Simulation summary

Within DFT-r2SCAN, Au substituting for Pt in L12 Pt3In [Pm-3m] (1 in 24) is found to have a substitutional energy of 0.32 eV.
Within r2SCAN+SOC, yttrium at the strontium position ($\mathrm{Y_{Sr}}$) (9-fold site) in tetragonal strontium niobium oxide Sr$_4$Nb$_3$O$_{10}$ [#139] (sublattice concentration 1/8) (remark: doubtful: it includes the strain energy of another functional's geometry) is found to have a substitutional energy of 0.96 eV.
Within DFT-HSE06, rhodium at the tantalum position ($\mathrm{Rh_{Ta}}$) in orthorhombic tantalum oxide Ta$_2$O$_5$ [#65] (sublattice concentration 1/12) (remark: doubtful: it includes the strain energy of another functional's geometry) is found to have a substitutional energy of 9.65 eV.
Magnesium at the aluminum position ($\mathrm{Mg_{Al}}$) (site 2 of 4) in orthorhombic Al$_4$As$_4$InP [#44] (sublattice concentration 1/20) was studied in AM05 (remark: doubtful: it includes the strain energy of another functional's geometry), where its substitutional energy equals 0.88 eV.
Copper at the magnesium position ($\mathrm{Cu_{Mg}}$) (14-fold site) in tetragonal intermetallic Mg$_5$PdAl [#123] (sublattice concentration 1/20) was studied in DFT-HSE06, where its substitutional energy equals 0.31 eV.
Sulfur at the selenium position ($\mathrm{S_{Se}}$) (site 2 of 2) in hexagonal niobium selenide NbSe$_2$ [#194] (sublattice concentration 1/32) was studied in DFT (LDA) (remark: doubtful: it includes the strain energy of another functional's geometry), where its substitutional energy equals -0.74 eV.
Fluorine at the oxygen position ($\mathrm{F_{O}}$) (site 3 of 6) in triclinic zinc indium vanadium oxide ZnIn$_2$VO$_6$ [#1] (sublattice concentration 1/18) was studied in DFT-HSE06, where its substitutional energy equals -1.18 eV.
Palladium at the nickel position ($\mathrm{Pd_{Ni}}$) in CuAl2-type NiTa$_2$ [#140] (sublattice concentration 1/8) was studied in DFT-HSE06 (remark: doubtful: it includes the strain energy of another functional's geometry), where its substitutional energy equals 0.19 eV.
Rubidium at the barium position ($\mathrm{Rb_{Ba}}$) in cubic BaNbO$_3$ (sublattice concentration 1/8) was studied in optPBE-vdW (remark: doubtful: it includes the strain energy of another functional's geometry), where its substitutional energy equals 1.26 eV.
Si substituting for Sb (next to 1 Au, 2 Pt and 1 Sb) in Pt3AuSb8 [R-3] (1 in 16) was studied in DFT-PBEsol, where its substitutional energy equals 0.16 eV.
Within DFT-HSE06, tellurium at the sulfur position ($\mathrm{Te_{S}}$) in tetragonal AsCu$_2$S$_4$Zn [#121] (sublattice concentration 1/16) (remark: doubtful: the cells may differ in a second way, such as a distortion that only some of them made, so their differences needn't come from the stated change) is found to have a substitutional energy of 0.53 eV.
Within HSE06+D3(BJ), antimony at the selenium position ($\mathrm{Sb_{Se}}$) (site 3 of 5) in monoclinic Hf$_2$Pt$_2$Se$_5$Te$_3$ [#6] (sublattice concentration 1/10) (remark: doubtful: it includes the strain energy of another functional's geometry) is found to have a substitutional energy of 1.82 eV.
Zinc at the gallium position ($\mathrm{Zn_{Ga}}$) (site 2 of 2) in tetragonal BGa$_3$P$_4$ [#115] (sublattice concentration 1/12) was studied in SevenNet-l3i5 (machine-learned potential), where its substitutional energy equals 0.28 eV.
Titanium at the tungsten position ($\mathrm{Ti_{W}}$) in cubic intermetallic WMn$_4$Ru [#216] (sublattice concentration 1/4) was studied in DFT-r2SCAN, where its substitutional energy equals -0.50 eV.
Within DFT-PBEsol, tantalum at the yttrium position ($\mathrm{Ta_{Y}}$) (14-fold site) in hexagonal intermetallic Y$_5$Ir$_3$ [#193] (sublattice concentration 1/20) is found to have a substitutional energy of 0.84 eV.
Within SevenNet-0 (machine-learned potential), oxygen at the nitrogen position ($\mathrm{O_{N}}$) (next to 4 Hf and 2 Zr) in monoclinic hafnium zirconium nitride Hf$_3$ZrN$_2$ [#12] (sublattice concentration 1/12) is found to have a substitutional energy of -0.85 eV.
Bismuth at the magnesium position ($\mathrm{Bi_{Mg}}$) in tetragonal cesium magnesium hydride Cs$_3$MgH$_5$ [#140] (sublattice concentration 1/4) was studied in DFT-r2SCAN (remark: doubtful: it includes the strain energy of another functional's geometry), where its substitutional energy equals 2.94 eV.
Nickel at the palladium position ($\mathrm{Ni_{Pd}}$) (next to 3 Ag, 6 Pd and 5 Sc) in rhombohedral intermetallic Sc$_3$Pd$_4$Ag [#166] (sublattice concentration 1/16) was studied in DFT-r2SCAN, where its substitutional energy equals 0.98 eV.
Within BEEF-vdW, selenium at the sulfur position ($\mathrm{Se_{S}}$) in monoclinic La$_6$S$_2$SbTe$_3$ [#12] (sublattice concentration 1/6) (remark: doubtful: it includes the strain energy of another functional's geometry) is found to have a substitutional energy of 0.37 eV.
Within BEEF-vdW, selenium at the oxygen position ($\mathrm{Se_{O}}$) (4-fold site) in orthorhombic magnesium bismuth vanadium oxide Mg$_2$BiVO$_6$ [#63] (sublattice concentration 1/24) (remark: doubtful: it includes the strain energy of another functional's geometry) is found to have a substitutional energy of 4.01 eV.
Indium at the palladium position ($\mathrm{In_{Pd}}$) (13-fold site) in tetragonal intermetallic Zr$_3$Pd$_2$Zn [#99] (sublattice concentration 1/8) was studied in DFT (LDA) (remark: doubtful: it includes the strain energy of another functional's geometry), where its substitutional energy equals 1.48 eV.
Calcium at the magnesium position ($\mathrm{Ca_{Mg}}$) in tetragonal magnesium mercury zinc selenide MgHg$_2$Zn$_2$Se$_5$ [#119] (sublattice concentration 1/5) was studied in r2SCAN+D3(BJ)-ATM+SOC (remark: doubtful: it includes the strain energy of another functional's geometry), where its substitutional energy equals -0.86 eV.
Sr substituting for Mo in MoIr3 [P63/mmc] (1 in 6) was studied in rMS-RPBEl, where its substitutional energy equals 4.02 eV.
Manganese at the aluminum position ($\mathrm{Mn_{Al}}$) in Heusler AlNbRu$_2$ (sublattice concentration 1/8) was studied in DFT-PBEsol, where its substitutional energy equals 2.21 eV.